Relaxed structures from a DFT study of interstitial H in amorphous In-Mg-Zn oxide (In:Mg:Zn = 3:1:2)

They can include metastable forms and reference structures, such as a clean host or a free molecule. Learned potentials proposed many of the starting structures, and made any amorphous part.

A periodic cell (HIn36Mg12O90Zn24, charge +1), relaxed in r2SCAN:
163
Lattice="12.7287 0 0 0 12.7287 0 0 0 12.7287" pbc="T T T"
O 11.32 2.653 0.235
O 1.134 10.567 0.339
O 7.138 11.028 0.348
O 2.987 6.314 0.538
In 5.215 7.173 0.651
In 1.951 8.366 0.728
O 10.532 9.32 0.693
Zn 8.489 9.541 0.733
O 10.057 6.592 0.774
Zn 11.954 5.814 0.892
In 2.484 12.14 0.913
O 7.775 3.815 0.966
In 8.074 5.927 1.048
O 4.172 9.074 0.979
Mg 9.436 12.403 0.967
O 11.478 12.418 1.017
O 0.903 3.976 1.136
O 0.012 7.586 1.085
Zn 12.003 10.481 1.098
O 7.269 7.985 1.275
Zn 2.035 2.283 1.624
O 5.212 1.682 1.687
O 9.07 1.397 1.818
In 4.939 3.885 1.809
Zn 11.99 3.2 1.993
Mg 2.161 5.257 2.092
Mg 11.011 7.999 2.201
O 8.928 10.996 2.196
O 5.256 5.903 2.274
Zn 7.033 11.376 2.307
O 1.542 0.522 2.455
In 7.304 2.291 2.553
O 3.056 3.549 2.641
O 11.324 4.934 2.59
O 2.272 8.674 2.769
O 3.583 11.627 2.87
In 4.069 9.604 3.029
In 12.328 12.715 2.979
O 11.892 10.669 3.124
Zn 4.879 0.454 3.159
O 7.894 5.972 3.203
In 7.466 8.072 3.337
O 6.157 9.842 3.309
O 6.85 0.274 3.409
Zn 9.56 5.018 3.417
Mg 9.999 1.735 3.527
O 11.912 2.018 3.477
O 5.915 3.399 3.627
O 9.491 8.423 3.595
O 1.482 5.961 3.767
O 8.861 3.228 3.875
In 9.938 10.544 3.939
O 11.929 7.536 4.028
Mg 5.996 5.351 4.161
Zn 12.24 5.543 4.185
In 1.162 8.088 4.346
Zn 3.738 2.876 4.408
O 10.006 0.076 4.628
In 2.309 12.079 4.575
O 3.866 0.889 4.785
O 6.018 7.451 4.895
H 5.146 7.893 4.905
O 0.375 -0.001 5.023
O 4.17 4.723 5.129
O 8.095 10.573 5.095
In 7.93 0.114 5.249
Mg 0.274 2.019 5.195
O 4.075 9.588 5.227
O 10.137 5.414 5.317
O 1.23 10.067 5.254
In 10.375 7.586 5.424
O 1.98 2.879 5.492
In 2.146 5.028 5.529
In 6.018 10.281 5.45
In 8.553 3.937 5.847
Zn 12.299 11.009 5.819
O 10.729 9.791 5.872
O 6.874 5.071 6.043
O 0.045 5.185 6.048
O 6.176 12.249 6.14
O 8.514 1.894 6.349
O 1.927 7.441 6.342
In 10.381 0.872 6.72
O 11.765 2.405 6.652
Zn 5.174 4.242 6.727
O 8.67 7.736 6.716
In 4.438 0.413 6.809
O 2.698 11.848 6.793
In 2.534 9.572 6.856
Zn 11.32 4.285 7.022
In 6.627 7.157 6.986
In 8.833 9.931 6.986
Zn 0.295 6.67 7.269
O 6.582 9.394 7.331
O 8.88 12.048 7.331
Mg 2.559 2.753 7.384
O 4.55 2.446 7.472
O 11.247 7.394 7.479
O 11.808 12.099 7.534
O 2.459 4.678 7.69
O 5.044 6.003 7.676
O 9.368 4.439 7.841
In 3.14 6.655 8.183
In 1.107 12.231 8.236
Zn 7.111 12.409 8.228
O 1.437 1.576 8.446
In 9.329 6.529 8.392
O 3.73 8.71 8.361
O 0.881 10.019 8.404
O 5.143 12.083 8.509
In 11.777 9.057 8.623
Zn 5.252 10.081 8.594
Mg 12.207 2.172 8.791
O 10.307 1.408 8.887
O 9.863 9.835 8.865
O 12.007 4.14 8.981
O 1.147 6.669 9.044
In 8.611 2.886 9.133
Zn 1.111 4.667 9.129
O 7.329 6.879 9.084
O 7.236 1.361 9.15
In 10.213 12.033 9.224
Mg 5.487 2.243 9.266
Mg 5.801 5.651 9.475
O 6.467 3.884 9.734
O 8.097 11.659 9.919
O 4.026 6.331 10.176
O 10.193 6.638 10.213
O 1.971 12.057 10.189
Zn 3.981 12.119 10.206
O 4.115 1.376 10.37
Zn 10.852 4.85 10.446
Zn 8.506 9.955 10.368
O 4.6 10.293 10.403
Mg 2.086 1.502 10.535
Mg 3.867 8.409 10.46
O 11.794 11.643 10.591
O 0.075 1.81 10.74
O 1.99 3.8 10.686
O 12.14 8.725 10.672
O 9.367 3.673 10.913
Zn 0.641 7.15 10.853
In 0.883 10.364 10.885
Zn 7.67 0.463 10.995
Zn 7.217 7.399 11
O 2.057 8.517 11.327
In 3.321 5.054 11.626
O 5.535 8.221 11.584
O 8.578 8.636 11.582
Zn 6.663 3.861 11.722
O 12.38 5.558 11.669
O 9.49 0.55 11.877
In 11.614 0.601 11.877
In 0.274 3.528 11.914
In 10.563 7.883 11.864
O 6.849 1.823 12.008
O 6.73 5.853 12.12
In 4.729 1.439 12.392
O 4.692 3.727 12.45
In 5.384 10.252 12.35
O 4.259 12.039 12.557
O 2.42 1.384 12.67
In 9.176 2.551 12.687

A periodic cell (HIn36Mg12O90Zn24, charge +1), relaxed in HSE06:
163
Lattice="12.7287 0 0 0 12.7287 0 0 0 12.7287" pbc="T T T"
O 11.336 2.668 0.234
O 1.131 10.576 0.339
O 7.097 10.987 0.362
O 2.977 6.306 0.531
In 5.218 7.17 0.67
In 1.953 8.353 0.739
O 10.529 9.311 0.686
Zn 8.479 9.546 0.718
O 10.053 6.592 0.752
Zn 11.951 5.823 0.881
In 2.48 12.138 0.912
O 7.815 3.814 0.959
In 8.079 5.926 1.044
O 4.17 9.06 1.002
Mg 9.473 12.446 1.006
O 11.499 12.435 1.007
O 0.908 3.964 1.144
O 0.019 7.586 1.098
Zn 11.989 10.489 1.104
O 7.271 7.974 1.278
Zn 2.041 2.28 1.61
O 5.201 1.683 1.686
O 9.092 1.43 1.841
In 4.929 3.876 1.818
Zn 11.983 3.211 2.003
Mg 2.167 5.25 2.095
Mg 11.005 7.994 2.195
O 8.935 11.015 2.183
O 5.237 5.894 2.273
Zn 7.035 11.365 2.311
O 1.544 0.52 2.431
In 7.32 2.301 2.546
O 3.055 3.542 2.642
O 11.323 4.946 2.59
O 2.278 8.667 2.774
O 3.574 11.624 2.892
In 4.064 9.609 3.041
In 12.346 12.727 2.968
O 11.868 10.706 3.124
Zn 4.884 0.465 3.174
O 7.899 5.975 3.181
In 7.467 8.062 3.328
O 6.153 9.824 3.318
O 6.86 0.285 3.399
Zn 9.561 5.018 3.437
O 11.911 2.008 3.477
Mg 9.999 1.74 3.562
O 5.943 3.409 3.598
O 9.483 8.426 3.596
O 1.493 5.957 3.772
O 8.867 3.233 3.897
In 9.923 10.548 3.927
O 11.933 7.552 4.037
Mg 5.999 5.339 4.152
Zn 12.249 5.564 4.179
In 1.171 8.083 4.342
Zn 3.689 2.864 4.415
O 9.986 0.081 4.648
In 2.322 12.07 4.593
O 3.855 0.889 4.798
O 6.037 7.442 4.892
H 5.171 7.886 4.902
O 0.397 12.723 5.003
O 4.157 4.693 5.128
O 8.091 10.581 5.09
In 7.915 0.114 5.248
Mg 0.265 2.002 5.203
O 4.084 9.581 5.23
O 1.239 10.062 5.248
O 10.123 5.43 5.332
In 10.376 7.594 5.424
In 6.021 10.274 5.449
O 1.953 2.881 5.507
In 2.139 5.02 5.532
O 10.715 9.798 5.846
Zn 12.298 11.006 5.801
In 8.546 3.936 5.856
O 6.872 5.065 6.043
O 0.046 5.191 6.041
O 6.153 12.243 6.099
O 8.503 1.892 6.339
O 1.927 7.446 6.335
O 11.745 2.396 6.638
In 10.359 0.877 6.72
Zn 5.163 4.245 6.727
O 8.679 7.739 6.728
In 4.447 0.407 6.817
In 2.525 9.565 6.848
O 2.705 11.844 6.801
Zn 11.329 4.278 7.016
In 6.638 7.154 6.979
In 8.84 9.936 6.964
Zn 0.301 6.672 7.263
O 6.585 9.385 7.318
O 8.869 12.043 7.327
Mg 2.553 2.748 7.39
O 4.541 2.428 7.482
O 11.255 7.408 7.472
O 11.812 12.117 7.521
O 2.462 4.682 7.682
O 5.042 6.023 7.662
O 9.355 4.44 7.846
In 3.14 6.657 8.181
In 1.105 12.222 8.23
Zn 7.134 12.418 8.261
O 1.429 1.564 8.447
In 9.323 6.527 8.389
O 3.706 8.713 8.36
O 0.856 10.019 8.375
O 5.17 12.072 8.5
In 11.779 9.043 8.633
Zn 5.238 10.068 8.581
Mg 12.207 2.167 8.791
O 9.881 9.847 8.834
O 10.307 1.403 8.882
O 12.018 4.133 8.968
O 1.155 6.667 9.041
In 8.62 2.892 9.141
Zn 1.121 4.667 9.137
O 7.328 6.873 9.08
O 7.245 1.384 9.157
In 10.24 12.031 9.195
Mg 5.485 2.239 9.283
Mg 5.794 5.652 9.453
O 6.444 3.89 9.738
O 8.162 11.686 9.938
O 4.021 6.325 10.166
O 10.215 6.652 10.189
O 1.962 12.03 10.173
Zn 3.981 12.102 10.201
Zn 8.543 9.96 10.337
O 4.111 1.355 10.373
Zn 10.864 4.857 10.432
O 4.614 10.28 10.407
Mg 2.085 1.484 10.536
Mg 3.853 8.406 10.467
O 11.786 11.655 10.593
O 1.997 3.817 10.702
O 12.132 8.732 10.678
O 0.079 1.815 10.752
Zn 0.637 7.156 10.847
O 9.383 3.667 10.905
In 0.871 10.369 10.903
Zn 7.698 0.488 11.009
Zn 7.193 7.396 11.009
O 2.046 8.527 11.344
In 3.341 5.057 11.627
O 5.506 8.203 11.604
O 8.57 8.639 11.557
Zn 6.647 3.854 11.725
O 12.387 5.542 11.665
O 9.495 0.592 11.921
In 11.608 0.609 11.868
In 0.295 3.526 11.925
In 10.54 7.887 11.856
O 6.81 1.821 12
O 6.734 5.85 12.14
In 4.719 1.428 12.396
In 5.354 10.234 12.362
O 4.682 3.729 12.466
O 4.245 12.025 12.568
O 2.428 1.372 12.661
In 9.214 2.582 12.701

A periodic cell (HIn36Mg12O90Zn24, net moment 1 μB), relaxed in r2SCAN:
163
Lattice="12.7287 0 0 0 12.7287 0 0 0 12.7287" pbc="T T T"
In 9.295 2.547 0.018
O 7.088 11.188 0.174
O 11.395 2.614 0.31
O 1.164 10.536 0.301
O 3.005 6.3 0.513
In 5.242 7.18 0.635
O 10.076 6.556 0.707
In 1.967 8.348 0.714
O 10.589 9.284 0.687
Zn 8.532 9.56 0.667
O 7.733 3.745 0.817
Zn 11.99 5.787 0.864
O 4.143 9.065 0.935
In 2.431 12.184 0.883
In 8.084 5.938 0.991
O 0.059 7.545 1.096
Zn 12.068 10.439 1.11
O 11.569 12.377 1.076
O 0.888 4.009 1.171
O 7.284 8.04 1.242
Mg 9.608 12.458 1.178
O 5.275 1.652 1.607
Zn 2.004 2.307 1.604
In 4.947 3.842 1.778
O 9.155 1.445 1.941
Zn 11.992 3.167 2.102
Mg 2.197 5.261 2.095
O 8.893 10.934 2.113
O 5.252 5.873 2.228
Mg 11.074 7.96 2.187
Zn 7.018 11.417 2.221
O 1.412 0.603 2.308
In 7.349 2.311 2.579
O 3.075 3.529 2.624
O 11.364 4.961 2.58
O 2.279 8.675 2.771
O 3.521 11.686 2.759
In 4.053 9.656 2.97
Zn 4.891 0.449 3.124
O 7.887 5.991 3.104
O 11.948 10.595 3.118
In 12.321 12.691 3.085
O 6.113 9.931 3.153
In 7.481 8.104 3.328
O 6.888 0.287 3.359
Zn 9.597 5.143 3.375
O 9.55 8.356 3.542
O 11.873 2.009 3.602
O 5.914 3.393 3.596
O 8.863 3.399 3.739
Mg 9.929 1.767 3.823
O 1.527 5.948 3.779
In 9.975 10.453 3.877
O 11.982 7.519 4.046
Mg 5.991 5.381 4.108
Zn 12.281 5.531 4.19
Zn 3.745 2.83 4.4
In 1.215 8.066 4.376
O 10.158 12.57 4.528
In 2.479 11.88 4.714
O 3.907 0.844 4.783
O 6.15 7.771 4.909
O 8.108 10.429 4.997
O 0.53 12.654 5.043
O 4.193 4.695 5.102
O 3.871 10.043 5.136
Mg 0.333 1.949 5.235
In 7.938 12.629 5.205
O 10.171 5.412 5.304
In 10.417 7.573 5.43
O 1.185 9.979 5.381
In 5.974 10.019 5.353
O 2.009 2.854 5.492
In 2.178 4.993 5.533
O 8.848 1.787 5.733
In 8.581 3.92 5.779
Zn 12.287 10.979 5.801
O 10.738 9.742 5.895
O 6.889 5.042 5.955
O 6.135 12.049 5.989
O 0.075 5.158 6.055
O 1.994 7.404 6.365
In 10.415 0.768 6.721
O 11.793 2.33 6.678
Zn 5.21 4.173 6.684
O 8.722 7.695 6.727
In 4.59 0.369 6.808
In 6.637 7.13 6.861
In 2.551 9.567 6.941
In 8.806 9.893 6.941
O 2.762 11.853 6.946
Zn 11.341 4.231 6.994
Zn 0.336 6.646 7.281
O 6.612 9.372 7.291
O 8.849 12.021 7.258
O 4.551 2.411 7.443
Mg 2.586 2.695 7.383
O 11.291 7.363 7.496
O 5.104 5.931 7.646
O 11.819 12.025 7.557
O 2.491 4.627 7.688
O 9.366 4.361 7.794
In 3.206 6.601 8.143
In 1.112 12.235 8.248
O 3.826 8.669 8.333
O 7.214 1.656 8.352
In 9.327 6.461 8.364
Zn 7.234 12.502 8.374
O 1.397 1.585 8.457
O 0.895 10.002 8.482
In 11.747 9.077 8.578
O 5.298 12.067 8.563
Zn 5.439 10.04 8.684
Mg 12.179 2.163 8.799
O 9.829 9.864 8.85
O 10.29 1.357 8.871
O 12.016 4.134 8.954
O 1.216 6.629 9.039
O 7.346 6.85 9.05
Zn 1.132 4.63 9.109
In 8.589 2.859 9.21
Mg 5.572 2.205 9.259
In 10.246 12.008 9.293
Mg 5.859 5.62 9.449
O 6.522 3.866 9.801
H 6.703 9.489 9.77
O 8.208 11.808 10.001
O 4.076 6.305 10.149
Zn 8.263 9.919 10.124
Zn 3.961 12.15 10.144
O 10.146 6.594 10.211
O 1.961 12.068 10.205
O 4.063 1.374 10.255
Zn 10.893 4.843 10.433
Mg 3.847 8.363 10.419
O 4.457 10.307 10.365
Mg 2.06 1.524 10.5
O 12.127 8.691 10.626
O 11.823 11.631 10.639
O 1.996 3.786 10.687
O 0.042 1.806 10.756
Zn 0.636 7.125 10.817
O 9.463 3.604 10.932
Zn 7.216 7.472 10.947
In 0.9 10.323 10.856
O 2.054 8.476 11.304
O 8.592 8.745 11.54
O 6.704 1.647 11.599
In 3.344 5.048 11.598
O 12.407 5.527 11.642
O 5.509 8.252 11.566
Zn 7.622 12.714 11.635
Zn 6.69 3.828 11.743
In 10.529 7.902 11.813
In 11.665 0.562 11.946
In 0.308 3.506 11.95
O 9.517 0.524 12.067
O 6.744 5.908 12.09
In 4.687 1.443 12.31
In 5.31 10.258 12.317
O 4.719 3.717 12.413
O 4.194 12.042 12.469
O 2.44 1.448 12.612

A periodic cell (HIn36Mg12O90Zn24, net moment 1 μB), relaxed in HSE06:
163
Lattice="12.7287 0 0 0 12.7287 0 0 0 12.7287" pbc="T T T"
In 9.289 2.562 0.022
O 7.111 11.231 0.247
O 11.365 2.628 0.309
O 1.155 10.505 0.29
O 2.994 6.27 0.497
O 10.012 6.567 0.688
In 5.18 7.139 0.66
In 1.946 8.337 0.75
O 10.563 9.276 0.665
Zn 8.527 9.566 0.697
O 7.732 3.747 0.807
In 2.49 12.095 0.815
Zn 11.916 5.84 0.86
In 8.038 5.939 0.986
O 4.178 9.049 0.975
O 0.051 7.554 1.15
Zn 12.042 10.44 1.094
O 11.565 12.376 1.053
O 0.934 3.913 1.153
O 7.218 8.057 1.243
Mg 9.613 12.471 1.198
O 5.296 1.588 1.575
Zn 2.028 2.23 1.57
In 4.945 3.785 1.776
O 9.144 1.448 1.953
Zn 12.004 3.171 2.093
Mg 2.197 5.199 2.098
O 8.924 10.946 2.142
O 1.437 0.516 2.232
O 5.222 5.813 2.227
Mg 11.08 8.019 2.214
Zn 7.061 11.436 2.283
In 7.363 2.301 2.593
O 3.085 3.46 2.619
O 11.372 4.961 2.562
O 3.559 11.652 2.689
O 2.33 8.633 2.793
In 4.086 9.639 3.003
In 12.359 12.674 3.04
Zn 4.894 0.426 3.108
O 7.875 5.989 3.081
O 11.922 10.597 3.101
O 6.131 9.952 3.192
In 7.478 8.092 3.321
O 6.885 0.296 3.432
Zn 9.594 5.138 3.357
O 11.894 1.979 3.575
O 5.91 3.352 3.581
O 9.537 8.37 3.557
O 8.867 3.393 3.745
Mg 9.949 1.768 3.818
O 1.535 5.917 3.786
In 9.973 10.474 3.902
Mg 5.981 5.336 4.084
O 11.994 7.535 4.066
Zn 12.267 5.549 4.189
Zn 3.743 2.778 4.402
In 1.236 8.042 4.377
O 10.148 12.592 4.55
In 2.49 11.846 4.699
O 3.93 0.773 4.792
O 6.15 7.791 4.889
O 8.108 10.48 5.024
O 0.552 12.63 4.989
O 4.172 4.65 5.094
Mg 0.338 1.906 5.215
O 3.912 10.091 5.17
In 7.962 12.665 5.237
O 10.177 5.423 5.275
In 10.42 7.576 5.436
O 1.206 9.964 5.352
In 6.012 10.051 5.371
O 2.011 2.8 5.495
In 2.156 4.919 5.515
O 8.86 1.817 5.767
In 8.597 3.941 5.772
Zn 12.302 10.969 5.789
O 6.884 5.032 5.94
O 10.73 9.74 5.884
O 0.086 5.178 6.06
O 6.236 12.076 6.231
O 2.025 7.458 6.411
In 10.451 0.79 6.694
O 11.828 2.337 6.663
Zn 5.2 4.171 6.667
O 8.726 7.682 6.725
In 4.546 0.34 6.837
In 6.652 7.129 6.809
In 8.816 9.891 6.939
O 2.72 11.847 6.948
Zn 11.364 4.228 7.012
In 2.479 9.585 6.986
Zn 0.341 6.663 7.29
O 6.635 9.334 7.282
O 8.925 12.024 7.251
O 4.535 2.385 7.43
Mg 2.575 2.672 7.393
O 11.287 7.359 7.496
O 11.84 12.05 7.526
O 5.088 5.98 7.602
O 2.479 4.611 7.667
O 9.359 4.372 7.789
In 3.188 6.582 8.1
Zn 7.222 12.502 8.248
In 1.092 12.236 8.267
O 7.178 1.645 8.37
In 9.282 6.464 8.371
O 1.396 1.579 8.491
O 3.73 8.76 8.536
O 0.836 9.986 8.473
Zn 5.287 9.975 8.496
In 11.698 9.059 8.595
O 5.127 11.97 8.647
O 10.303 1.377 8.844
Mg 12.184 2.16 8.814
O 9.792 9.858 8.847
O 12.023 4.125 8.97
Zn 1.143 4.621 9.122
O 1.235 6.618 9.053
O 7.303 6.884 9.056
In 8.592 2.833 9.179
In 10.24 12.019 9.226
Mg 5.559 2.242 9.254
Mg 5.842 5.612 9.392
O 6.525 3.885 9.78
O 8.227 11.899 9.941
O 4.033 6.174 10.108
H 6.267 11.199 10.078
Zn 3.9 12.229 10.147
O 10.125 6.596 10.194
Zn 8.265 10.002 10.192
O 1.963 11.981 10.183
O 4.046 1.47 10.251
O 6.186 10.257 10.281
Zn 10.851 4.838 10.417
Mg 2.06 1.581 10.515
Mg 3.717 8.097 10.476
O 12.079 8.678 10.64
O 11.797 11.642 10.601
O 1.956 3.769 10.723
O 0.047 1.796 10.793
Zn 0.578 7.114 10.815
O 9.432 3.579 10.911
In 0.834 10.303 10.859
Zn 7.13 7.461 10.961
O 2.013 8.463 11.341
O 5.338 8.223 11.533
O 8.499 8.732 11.534
Zn 7.665 0.007 11.628
O 6.698 1.643 11.582
In 3.343 4.969 11.62
Zn 6.681 3.824 11.726
O 12.358 5.523 11.661
In 10.438 7.908 11.796
In 11.637 0.549 11.928
In 0.246 3.524 11.955
O 9.517 0.546 12.1
O 6.669 5.925 12.126
O 4.189 11.833 12.155
In 4.722 1.412 12.277
O 4.724 3.678 12.427
In 5.436 10.166 12.38
O 2.554 1.324 12.609

A periodic cell (HIn36Mg12O90Zn24, charge -1), relaxed in r2SCAN:
163
Lattice="12.7287 0 0 0 12.7287 0 0 0 12.7287" pbc="T T T"
In 9.282 2.538 0.013
O 7.074 11.176 0.17
O 11.392 2.616 0.309
O 1.178 10.541 0.305
O 2.998 6.292 0.516
In 5.258 7.194 0.625
Zn 8.53 9.576 0.642
O 10.093 6.561 0.693
In 1.974 8.34 0.711
O 10.616 9.287 0.703
O 7.749 3.762 0.825
Zn 11.991 5.781 0.856
O 4.135 9.066 0.927
In 2.434 12.194 0.9
In 8.099 5.95 0.968
O 0.079 7.522 1.114
Zn 12.086 10.442 1.119
O 11.586 12.382 1.096
O 0.882 4.006 1.178
O 7.293 8.041 1.233
Mg 9.623 12.465 1.196
O 5.261 1.681 1.635
Zn 2.01 2.313 1.615
In 4.946 3.867 1.794
O 9.157 1.452 1.949
Zn 11.981 3.163 2.102
Mg 2.18 5.269 2.093
O 8.892 10.936 2.104
O 5.249 5.898 2.225
Mg 11.084 7.953 2.18
Zn 7.009 11.412 2.203
O 1.415 0.612 2.329
In 7.347 2.326 2.579
O 3.07 3.546 2.632
O 11.365 4.96 2.58
O 2.266 8.682 2.769
O 3.515 11.688 2.789
In 4.045 9.657 2.954
Zn 4.895 0.452 3.14
O 7.9 5.989 3.08
O 6.108 9.917 3.141
O 11.957 10.598 3.134
In 12.324 12.692 3.104
O 6.894 0.29 3.337
In 7.488 8.098 3.315
Zn 9.597 5.142 3.369
O 9.556 8.35 3.534
O 11.87 2.012 3.61
O 5.931 3.43 3.604
O 8.872 3.397 3.744
Mg 9.925 1.76 3.832
O 1.52 5.95 3.782
In 9.973 10.448 3.87
O 11.982 7.52 4.049
Mg 5.992 5.435 4.118
Zn 12.274 5.531 4.196
Zn 3.737 2.84 4.404
In 1.214 8.069 4.379
O 10.164 12.566 4.525
In 2.482 11.876 4.727
O 3.896 0.864 4.789
O 6.141 7.684 4.861
O 8.107 10.416 4.975
O 4.187 4.702 5.107
O 3.853 10.011 5.127
O 0.533 12.655 5.062
Mg 0.325 1.95 5.245
In 7.925 12.612 5.196
O 10.173 5.412 5.301
In 5.959 9.993 5.327
In 10.415 7.577 5.43
O 1.175 9.973 5.399
O 1.996 2.865 5.489
In 2.175 5.004 5.538
O 8.837 1.777 5.729
In 8.581 3.915 5.778
Zn 12.275 10.975 5.806
O 10.723 9.745 5.893
O 6.09 12.034 5.895
O 6.894 5.036 5.963
O 0.07 5.152 6.06
O 1.99 7.386 6.359
In 10.394 0.756 6.735
O 11.777 2.32 6.681
Zn 5.216 4.175 6.68
O 8.725 7.684 6.722
In 4.608 0.359 6.803
In 6.631 7.134 6.857
In 2.553 9.557 6.947
In 8.771 9.883 6.939
O 2.771 11.848 6.949
Zn 11.338 4.224 6.998
O 6.586 9.336 7.22
O 8.811 12.018 7.232
Zn 0.334 6.643 7.285
O 4.549 2.408 7.434
Mg 2.587 2.693 7.372
O 11.296 7.37 7.492
O 11.812 12.023 7.567
O 2.492 4.62 7.691
O 5.108 5.921 7.656
O 9.372 4.352 7.792
In 3.209 6.59 8.153
In 1.112 12.238 8.243
O 3.815 8.646 8.329
O 1.396 1.592 8.447
O 7.213 1.665 8.353
In 9.332 6.458 8.363
Zn 7.259 12.509 8.423
O 0.896 10.004 8.481
O 5.333 12.074 8.544
In 11.739 9.089 8.577
Zn 5.444 10.05 8.699
Mg 12.176 2.156 8.8
O 9.829 9.879 8.832
O 10.287 1.349 8.876
O 12.017 4.127 8.954
O 1.213 6.616 9.04
O 7.362 6.817 9.042
Zn 1.133 4.619 9.113
Mg 5.556 2.213 9.238
In 8.586 2.863 9.216
In 10.257 11.999 9.331
Mg 5.869 5.62 9.465
H 6.748 9.396 9.673
O 6.511 3.854 9.813
O 8.249 11.838 10.024
Zn 8.197 9.915 10.074
Zn 3.959 12.153 10.111
O 4.078 6.302 10.155
O 10.175 6.601 10.2
O 1.937 12.097 10.198
O 4.083 1.384 10.278
Zn 10.9 4.845 10.437
Mg 3.847 8.379 10.415
O 4.371 10.308 10.386
Mg 2.07 1.517 10.505
O 12.136 8.7 10.621
O 2.004 3.782 10.689
O 11.831 11.623 10.668
O 0.043 1.806 10.753
Zn 0.629 7.124 10.813
O 9.468 3.606 10.931
Zn 7.23 7.512 10.926
In 0.927 10.328 10.852
O 2.046 8.461 11.305
O 8.618 8.766 11.539
In 3.348 5.047 11.604
O 12.419 5.513 11.639
O 5.509 8.252 11.562
O 6.755 1.658 11.686
Zn 7.642 12.704 11.656
Zn 6.689 3.834 11.756
In 10.528 7.93 11.805
In 11.682 0.561 11.962
In 0.321 3.495 11.956
O 9.542 0.52 12.087
O 6.757 5.915 12.07
In 4.705 1.442 12.328
In 5.282 10.273 12.276
O 4.723 3.723 12.428
O 2.424 1.458 12.619
O 4.222 12.071 12.566

A periodic cell (HIn36Mg12O90Zn24, charge -1), relaxed in HSE06:
163
Lattice="12.7287 0 0 0 12.7287 0 0 0 12.7287" pbc="T T T"
In 9.312 2.562 0.016
O 7.061 11.162 0.167
O 11.399 2.63 0.304
O 1.171 10.548 0.304
O 2.984 6.283 0.512
In 5.267 7.2 0.643
Zn 8.526 9.579 0.636
O 10.086 6.554 0.672
In 1.977 8.328 0.722
O 10.613 9.275 0.697
O 7.776 3.755 0.805
Zn 11.989 5.792 0.854
O 4.137 9.06 0.942
In 2.435 12.184 0.901
In 8.101 5.952 0.958
O 0.084 7.527 1.128
Zn 12.068 10.454 1.113
O 11.586 12.398 1.079
O 0.889 3.989 1.179
O 7.293 8.043 1.244
Mg 9.632 12.496 1.216
O 5.256 1.685 1.63
Zn 2.021 2.309 1.592
In 4.941 3.861 1.801
O 9.17 1.478 1.959
Zn 11.977 3.168 2.106
Mg 2.182 5.257 2.098
O 8.902 10.954 2.094
O 5.236 5.893 2.22
Mg 11.088 7.965 2.184
Zn 7.017 11.403 2.211
O 1.414 0.61 2.295
In 7.364 2.334 2.575
O 3.072 3.535 2.629
O 11.371 4.966 2.581
O 2.283 8.664 2.777
O 3.501 11.685 2.806
In 4.041 9.666 2.96
Zn 4.9 0.463 3.148
O 7.91 5.988 3.052
O 6.099 9.914 3.15
O 11.93 10.633 3.128
In 12.347 12.699 3.083
O 6.904 0.301 3.331
In 7.494 8.084 3.313
Zn 9.602 5.139 3.379
O 9.552 8.361 3.537
O 11.874 1.993 3.605
O 5.966 3.447 3.57
Mg 9.929 1.759 3.848
O 8.886 3.394 3.765
O 1.527 5.937 3.793
In 9.957 10.465 3.866
Mg 5.999 5.421 4.107
O 11.991 7.537 4.06
Zn 12.273 5.55 4.2
Zn 3.68 2.823 4.411
In 1.229 8.056 4.38
O 10.131 12.577 4.549
In 2.498 11.866 4.745
O 3.89 0.859 4.8
O 6.164 7.679 4.855
O 8.1 10.436 4.974
O 0.553 12.642 5.032
O 4.172 4.665 5.105
O 3.86 10.013 5.133
In 7.919 12.627 5.199
Mg 0.318 1.923 5.252
O 10.164 5.44 5.298
In 5.963 10.008 5.322
In 10.418 7.596 5.429
O 1.182 9.957 5.401
O 1.968 2.86 5.511
In 2.167 4.992 5.548
O 8.819 1.788 5.754
In 8.586 3.927 5.779
Zn 12.277 10.968 5.79
O 10.704 9.756 5.862
O 6.081 12.05 5.875
O 6.896 5.031 5.96
O 0.069 5.157 6.064
O 1.997 7.385 6.357
In 10.379 0.76 6.735
O 11.766 2.308 6.671
Zn 5.208 4.177 6.678
O 8.732 7.691 6.731
In 4.613 0.359 6.811
In 6.639 7.137 6.841
In 2.542 9.553 6.949
In 8.774 9.892 6.922
Zn 11.357 4.211 7.01
O 2.767 11.843 6.957
O 6.589 9.334 7.2
O 8.807 12.018 7.235
Zn 0.34 6.65 7.283
O 4.547 2.393 7.446
Mg 2.587 2.687 7.386
O 11.308 7.394 7.481
O 11.819 12.038 7.548
O 5.106 5.943 7.637
O 2.499 4.624 7.688
O 9.373 4.362 7.79
In 3.21 6.595 8.154
In 1.106 12.23 8.242
O 3.789 8.651 8.334
O 7.218 1.673 8.383
In 9.324 6.462 8.358
Zn 7.272 12.518 8.445
O 1.391 1.579 8.452
O 0.871 10 8.481
O 5.343 12.066 8.533
In 11.736 9.072 8.604
Zn 5.447 10.042 8.694
Mg 12.178 2.144 8.805
O 9.842 9.888 8.807
O 10.291 1.34 8.87
O 12.033 4.111 8.954
O 1.22 6.612 9.041
O 7.36 6.808 9.036
Zn 1.148 4.617 9.125
In 8.59 2.873 9.211
Mg 5.564 2.2 9.276
In 10.268 11.994 9.304
Mg 5.862 5.618 9.437
H 6.769 9.375 9.66
O 6.503 3.864 9.814
O 8.278 11.839 10.034
O 4.078 6.296 10.148
Zn 8.22 9.921 10.073
Zn 3.954 12.14 10.093
O 10.203 6.616 10.169
O 1.926 12.073 10.187
O 4.069 1.366 10.278
Zn 10.905 4.85 10.423
Mg 3.84 8.383 10.423
O 4.388 10.305 10.395
Mg 2.066 1.498 10.51
O 12.129 8.703 10.639
O 2.009 3.799 10.71
O 11.818 11.633 10.662
O 0.045 1.806 10.771
Zn 0.63 7.127 10.812
O 9.478 3.596 10.916
Zn 7.206 7.512 10.924
In 0.916 10.329 10.863
O 2.04 8.471 11.321
O 8.617 8.753 11.53
O 6.699 1.636 11.64
In 3.369 5.051 11.607
O 12.419 5.501 11.641
O 5.491 8.246 11.58
Zn 7.642 12.707 11.662
Zn 6.674 3.827 11.758
In 10.513 7.924 11.802
In 11.661 0.565 11.949
In 0.331 3.497 11.96
O 9.53 0.551 12.112
O 6.756 5.921 12.091
In 4.689 1.428 12.33
In 5.27 10.267 12.286
O 4.717 3.724 12.441
O 2.439 1.44 12.609
O 4.22 12.057 12.594
